Simulation summary

formula; symmetry; system; theory; result
Ge2Ti2Te5; P-3m1, no. 164; uniaxial [11-20] strain of +2%; rev-vdW-DF2; "density of states N(E) averaged over approximately EF ± 0.2 eV 0.786 states/eV per atom; strain energy 1.777 meV/atom; axial stress under uniaxial loading (tensile positive) 1.098 GPa"
Ti3Pd3GeSi2; P-62m, no. 189; -; WC; density of states N(E) averaged over approximately EF ± 0.2 eV 0.541 states/eV per atom